Simulation summary

DFT-r2SCAN gives ZrV2N3 (P4/nmm) a DOS near EF (about ±0.4 eV) of 0.693 states/eV per atom.
DFT-r2SCAN predicts that orthorhombic Y2MnRu3Si4 (No. 21) has a DOS near EF (about ±0.4 eV) of 0.491 states/eV per atom, a spin polarization near EF of -9.09 %, a highest Gamma-point phonon wavenumber of the calculated cell of 407.6 cm-1, a maximum local spin moment of 3.079 Bohr magnetons and a mixing enthalpy with respect to I4/mmm YMn2Si2 and I4/mmm YRu2Si2 of 8.798 meV/atom.
r2SCAN+rVV10 gives monoclinic Zr2C (No. 12) a DOS near EF (about ±0.4 eV) of 0.554 states/eV per atom.
TM predicts that tetragonal TiNbO4 (No. 119) has a DOS near EF (about ±0.4 eV) of 0.566 states/eV per atom, a spin polarization near EF of 47.34 % and a maximum local spin moment of 0.440 Bohr magnetons.
TM predicts that LiCu3 (Pm-3m) has a DOS near EF (about ±0.4 eV) of 0.299 states/eV per atom.
DFT-HSE06 gives Sn2PbSi (C2/m) a DOS near EF (about ±0.4 eV) of 0.131 states/eV per atom.
mBEEF gives tetragonal Sc3Ti3Ru2Al4 (No. 139) a DOS near EF (about ±0.4 eV) of 0.714 states/eV per atom and a mixing enthalpy with respect to P4/mmm Sc3RuAl2 and P4/mmm Ti3RuAl2 of 30.47 meV/atom.
DFT-r2SCAN gives SnPbGeSi (I212121) a DOS near EF (about ±0.4 eV) of 0.102 states/eV per atom and a mixing enthalpy with respect to I212121 Sn2GeSi and I212121 Pb2GeSi of -0.568 meV/atom.
PBEsol+D3(BJ) gives Ga3N2As (P3m1) (-2% biaxial strain in the (10-10) plane) a DOS near EF (about ±0.4 eV) of 0.094 states/eV per atom.
WC predicts that AuPd (Pmma) (on the lattice of AuAg) has a DOS near EF (about ±0.4 eV) of 0.976 states/eV per atom.
HSE06+D3(BJ) gives monoclinic ordered GeS1.75Te0.25 (No. 6) (on the lattice of Hf4S7Te) a DOS near EF (about ±0.4 eV) of 0.118 states/eV per atom.
AM05 gives trigonal Nb3VW2 (No. 156) a DOS near EF (about ±0.4 eV) of 1.027 states/eV per atom.
DFT-HSE06 predicts that YC2 (Cmmm) (remark: doubtful: the cells may differ in a second way, such as a distortion that only some of them made, so their differences needn't come from the stated change) has a DOS near EF (about ±0.4 eV) of 0.236 states/eV per atom and a highest Gamma-point phonon wavenumber of the calculated cell of 1022 cm-1.
DFT-PBEsol predicts that orthorhombic YCoIn2 (No. 63) has a DOS near EF (about ±0.4 eV) of 0.804 states/eV per atom, a VRH shear modulus G of 35.37 GPa, a polycrystalline Young's modulus (Hill) of 94.17 GPa, a highest Gamma-point phonon wavenumber of the calculated cell of 205.8 cm-1, a Poisson's ratio (Hill) of 0.331 and a speed of sound (longitudinal, polycrystalline) of 4.219 km s⁻¹.
LAK predicts that monoclinic TaNbC (No. 8) has a DOS near EF (about ±0.4 eV) of 0.372 states/eV per atom.
DFT (LDA) gives WC-type ZrSe a DOS near EF (about ±0.4 eV) of 0.211 states/eV per atom.
DFT (LDA) predicts that tetragonal ordered Sn0.375Ge0.625 (No. 121) has a DOS near EF (about ±0.4 eV) of 0.454 states/eV per atom and a highest Gamma-point phonon wavenumber of the calculated cell of 185.1 cm-1.
HISS+SOC gives orthorhombic Ba6NaCd2In3 (No. 71) (-1% biaxial strain in the (010) plane) a DOS near EF (about ±0.4 eV) of 0.697 states/eV per atom, a total energy per atom referenced to zero strain of 0.623 meV/atom and a direction-averaged in-plane stress σip (positive for tension) of -0.310 GPa.
DFT-r2SCAN predicts that monoclinic Ba3Pd3Zn3Ga2Si (No. 8) has a DOS near EF (about ±0.4 eV) of 0.561 states/eV per atom and a highest Gamma-point phonon wavenumber of the calculated cell of 299.6 cm-1.
r2SCAN+SOC predicts that TiNb5W2Al4 (I4mm) has a DOS near EF (about ±0.4 eV) of 0.672 states/eV per atom.
BEEF-vdW predicts that BaAl2Ge2 (Fmmm) (remark: doubtful: it relaxed to a cell whose proportions differ from the given one's by over 8%) has a DOS near EF (about ±0.4 eV) of 0.241 states/eV per atom.
BEEF-vdW predicts that monoclinic Zr6AlGa2C3 (No. 12) has a DOS near EF (about ±0.4 eV) of 0.401 states/eV per atom and a mixing enthalpy with respect to R-3m Zr2GaC and R-3m Zr2AlC of 3.729 meV/atom.
r2SCAN+SOC gives tetragonal SrCa3Ru4P4 (No. 107) a DOS near EF (about ±0.4 eV) of 0.513 states/eV per atom.
DFT (LDA) predicts that tetragonal TaNbCo6Al4 (No. 139) has a DOS near EF (about ±0.4 eV) of 0.612 states/eV per atom.
OFR2 predicts that tetragonal NiCuSn4 (No. 123) has a DOS near EF (about ±0.4 eV) of 0.413 states/eV per atom.
AM05 gives monoclinic SrN (No. 12) a DOS near EF (about ±0.4 eV) of 0.469 states/eV per atom.
r2SCAN+SOC gives PtRhCuAl3 (I4/mmm) a DOS near EF (about ±0.4 eV) of 0.366 states/eV per atom.
DFT-r2SCAN predicts that monoclinic LaScNi2Ga2 (No. 12) has a DOS near EF (about ±0.4 eV) of 0.762 states/eV per atom.
LDA (VWN) gives hexagonal ScCo3B2 (No. 191) a DOS near EF (about ±0.4 eV) of 0.599 states/eV per atom.
DFT-r2SCAN predicts that orthorhombic Pt3Au6ZnHg2 (No. 35) has a DOS near EF (about ±0.4 eV) of 0.299 states/eV per atom, a highest Gamma-point phonon wavenumber of the calculated cell of 164.4 cm-1 and a mixing enthalpy with respect to P4mm PtAu2Zn and P4mm PtAu2Hg of 14.30 meV/atom.
DFT-PBEsol gives monoclinic YSc5Se3S3 (No. 8) a DOS near EF (about ±0.4 eV) of 0.323 states/eV per atom, a VRH shear modulus G of 60.17 GPa, a polycrystalline Young's modulus (Hill) of 149.9 GPa, a highest Gamma-point phonon wavenumber of the calculated cell of 366.2 cm-1, a mixing enthalpy with respect to R3m Sc2SeS and R3m Y2SeS of 18.46 meV/atom and a Poisson's ratio (Hill) of 0.246.
DFT (LDA) gives Ta10VMo (C2/m) a DOS near EF (about ±0.4 eV) of 1.266 states/eV per atom.